DFT results

1. Ra4AsBr4 (space group C2/m): r2SCAN+rVV10 bare intraband plasma frequency ħω_p 1.99 eV, lowest of the three principal unscreened plasma energies 1.21 eV, first (lowest) plasmon energy 1.21 eV, extent of the optically clear region above the plasmon energy 0.97 eV, α_s (opaque sample) 81 %, visible transmittance T_vis at a film thickness of 10 nm 87 %
2. Sc₈As₃SeS₄ (space group R3̄m): r²SCAN bare intraband plasma frequency ħω_p 4.22 eV, first (lowest) plasmon energy 18.57 eV, α_s (opaque sample) 52 %, visible transmittance T_vis at a film thickness of 10 nm 60 %, spectral width of the hyperbolic regime 0.00 eV, mean interband ε″ (800–2500 nm) 7.5
3. DyNi4P2 (space group P42/mnm): r²SCAN bare intraband plasma frequency ħω_p 2.83 eV, lowest of the three principal unscreened plasma energies 2.60 eV, first (lowest) plasmon energy 19.09 eV, plasmonic FOM (−Re ε/Im ε) at 633 nm 0.23, α_s (opaque sample) 43 %, visible transmittance T_vis at a film thickness of 10 nm 36 %
4. MoGaB (space group Cmcm): r²SCAN bare intraband plasma frequency ħω_p 3.31 eV, lowest of the three principal unscreened plasma energies 2.32 eV, first (lowest) plasmon energy 21.33 eV, α_s (opaque sample) 51 %, visible transmittance T_vis at a film thickness of 10 nm 23 %, spectral width of the hyperbolic regime 0.00 eV
5. HgTaS2 (space group R-3m): r2SCAN+rVV10 bare intraband plasma frequency ħω_p 3.99 eV, lowest of the three principal unscreened plasma energies 2.12 eV, first (lowest) plasmon energy 18.76 eV, plasmonic FOM (−Re ε/Im ε) at 633 nm 0.09, α_s (opaque sample) 57 %, visible transmittance T_vis at a film thickness of 10 nm 43 %
6. NbRh₅In₄ (space group P4/mmm): r²SCAN bare intraband plasma frequency ħω_p 4.57 eV, lowest of the three principal unscreened plasma energies 4.28 eV, first (lowest) plasmon energy 12.38 eV, α_s (opaque sample) 42 %, visible transmittance T_vis at a film thickness of 10 nm 25 %, spectral width of the hyperbolic regime 0.00 eV
7. Ir₈Pd (space group I4/mmm): r²SCAN bare intraband plasma frequency ħω_p 6.84 eV, lowest of the three principal unscreened plasma energies 6.73 eV, plasmonic FOM (−Re ε/Im ε) at 633 nm 0.75, α_s (opaque sample) 20 %, visible transmittance T_vis at a film thickness of 10 nm 9 %, spectral width of the hyperbolic regime 0.00 eV
8. In₂SnBi (space group Pmmn): r2SCAN+rVV10 bare intraband plasma frequency ħω_p 7.20 eV, lowest of the three principal unscreened plasma energies 6.07 eV, first (lowest) plasmon energy 12.77 eV, plasmonic FOM (−Re ε/Im ε) at 633 nm 1.1, α_s (opaque sample) 19 %, visible transmittance T_vis at a film thickness of 10 nm 12 %
9. HfCoSi₂ (space group Immm): r²SCAN bare intraband plasma frequency ħω_p 2.53 eV, lowest of the three principal unscreened plasma energies 1.98 eV, first (lowest) plasmon energy 20.27 eV, α_s (opaque sample) 48 %, visible transmittance T_vis at a film thickness of 10 nm 23 %, spectral width of the hyperbolic regime 0.00 eV
10. CaCu₃P₂ (space group C2/m): r²SCAN bare intraband plasma frequency ħω_p 2.73 eV, lowest of the three principal unscreened plasma energies 1.84 eV, first (lowest) plasmon energy 16.75 eV, α_s (opaque sample) 56 %, visible transmittance T_vis at a film thickness of 10 nm 30 %, spectral width of the hyperbolic regime 0.00 eV
11. Sr₅Pd₂Ag (space group I4/mcm): r²SCAN bare intraband plasma frequency ħω_p 2.41 eV, lowest of the three principal unscreened plasma energies 2.25 eV, first (lowest) plasmon energy 6.48 eV, plasmonic FOM (−Re ε/Im ε) at 633 nm 0.53, α_s (opaque sample) 42 %, visible transmittance T_vis at a film thickness of 10 nm 43 %
12. In4Sn (space group C2/m): r²SCAN bare intraband plasma frequency ħω_p 9.13 eV, lowest of the three principal unscreened plasma energies 8.92 eV, first (lowest) plasmon energy 11.47 eV, plasmonic FOM (−Re ε/Im ε) at 633 nm 1.8, α_s (opaque sample) 12 %, visible transmittance T_vis at a film thickness of 10 nm 13 %
13. NiCu₃ (space group Imm2): r²SCAN bare intraband plasma frequency ħω_p 6.24 eV, lowest of the three principal unscreened plasma energies 6.14 eV, plasmonic FOM (−Re ε/Im ε) at 633 nm 0.58, α_s (opaque sample) 31 %, visible transmittance T_vis at a film thickness of 10 nm 25 %, spectral width of the hyperbolic regime 0.00 eV
14. Sc₂Ru₅AlSi₂ (space group P4/mbm): r²SCAN bare intraband plasma frequency ħω_p 3.43 eV, lowest of the three principal unscreened plasma energies 2.55 eV, first (lowest) plasmon energy 20.71 eV, α_s (opaque sample) 50 %, visible transmittance T_vis at a film thickness of 10 nm 25 %, spectral width of the hyperbolic regime 0.00 eV
15. AcAu₃Si (space group I4mm): r²SCAN bare intraband plasma frequency ħω_p 4.72 eV, lowest of the three principal unscreened plasma energies 4.59 eV, first (lowest) plasmon energy 12.33 eV, plasmonic FOM (−Re ε/Im ε) at 633 nm 1.2, α_s (opaque sample) 35 %, visible transmittance T_vis at a film thickness of 10 nm 33 %
16. Y5PdCu4 (space group P4/mmm): r²SCAN bare intraband plasma frequency ħω_p 4.76 eV, lowest of the three principal unscreened plasma energies 3.83 eV, first (lowest) plasmon energy 10.33 eV, plasmonic FOM (−Re ε/Im ε) at 633 nm 0.70, α_s (opaque sample) 38 %, visible transmittance T_vis at a film thickness of 10 nm 53 %